Simulation summary

| compound | space group | case | method | remark | result |
|---|---|---|---|---|---|
| Mn4GaAl | Cmmm | - | SevenNet-l3i5 (machine-learned potential) | doubtful: it relaxed to a cell whose proportions differ from the given one's by over 8% | softest optical mode frequency at q = 0 (negative if unstable) 99.02 cm^-1 |
| Ni3In4 | #12 | (001) surface plane, 14.7 Å thick | BLYP | - | electronic density of states near the Fermi level (within about 0.2 eV) 0.562 states/eV per atom |
| VPd2NiGe2 | #115 | - | MACE-MPA-0 (machine-learned potential) | - | average volume per atom 14.5 A^3/atom |
| CuGa3Ge | #152 | - | PET-OMat-S (machine-learned potential) | - | arithmetic mean of the Voigt and Reuss shear moduli 18.95 GPa; E_Hill 51.48 GPa; C11 84.55 GPa; C12 39.22 GPa; C13 52.70 GPa; C33 92.43 GPa |
| LaCoAl | #12 | (010) surface plane, 6.6 Å thick | r²SCAN | - | electronic density of states near the Fermi level (within about 0.2 eV) 0.789 states/eV per atom |
| Y2Sn3Sb | #141 | germanium-on-tin substitution (12-fold site), substitution level 1/12 | r²SCAN | - | substitution energy 0.02 eV |
| Ni6CuAl5 | #71 | iron-on-nickel substitution (next to 6 Al, 2 Cu and 6 Ni), doped with 16.7% iron | vdW-DF-cx | doubtful | total spin moment ms of the cell 0.004 Bohr magnetons; maximum local spin moment 0.003 Bohr magnetons |
| IrRuPt8Ni2Si8 | #6 | - | PET-OMat-S (machine-learned potential) | - | bulk modulus B0 196 GPa |